DFT results

Q: What does mBEEF give for a neutral O monovacancy in hexagonal LaH3O3 in P63/m, #176 (28-atom cell)?
A: The calculated width of the largest electronic gap close to EF is 4.127 eV and the calculated energy gap between occupied and unoccupied states is 4.127 eV.

Task: estimate the DFT (PBEsol) result for TiAuZnAl in P2/m, #10.
Answer: Debye temperature from elastic constants 358.1 K

Q: What does DFT (LDA) give for the (11-20) face of CsTlZn2Sb2 in P-3m1, #164 (9.0 Å film)?
A: The calculated smallest valence-to-conduction band gap at the same k-point is 0.839 eV.

Task: estimate the r2SCAN+D3(BJ) result for V substituting for Ti in 1T-TiS2 in P-3m1 (1 in 9).
Answer: M_tot per cell 1.066 μB and largest single-site spin moment (m_max) 1.010 μB

Task: estimate the hybrid DFT (HSE06) result for a (010) film of Ti4Fe2As3 (about 11 Å thick ({10-10} on the underlying hexagonal axes), with Hf for the outermost Ti) (remark: doubtful).
Answer: work function 3.7 eV

Task: estimate the DFT (r2SCAN) result for Ag replacing Ta in TaIrSi in Pnma, #62 (12.5% Ag).
Answer: lattice parameter a 6.392 angstrom, b 3.821 angstrom, c-axis length 7.256 angstrom, avg. dopant–NN distance (15 neighbors) 2.972 angstrom and relative change in volume per atom 0.683 %

Task: estimate the DFT (LDA) result for Ca3Hg2As4 in C2/m, #12.
Answer: DOS within ~0.4 eV of EF 0.143 states/eV per atom

Task: estimate the DFT (LDA) result for Nb4AuSiC2 in P-6m2, #187.
Answer: DOS within ~0.4 eV of EF 0.503 states/eV per atom

Task: estimate the PBEsol+SOC result for Sc replacing Ta in M'-yttrium tantalate (1 in 4).
Answer: M_tot per cell 1.998 μB, largest single-site spin moment (m_max) 0.510 μB and largest absolute orbital contribution to an atom's magnetic moment 0.006 μB

Q: What does DFT (PBEsol) give for the (100) face of LaBS3 in P21/m, #11 (5.0 Å film)?
A: The electron affinity χ is 3.8 eV.

Q: What does r2SCAN-L give for a neutral Pd antisite on the Pt site in Sc2PtPd in P4/mmm, #123 (32-atom cell, from the pure elements) (remark: doubtful: it includes the strain energy of another functional's geometry)?
A: The formation enthalpy is 0.8 eV.

Task: estimate the hybrid DFT (HSE06) result for La4In2O in I4/mmm.
Answer: calculated energy gap 0.0 eV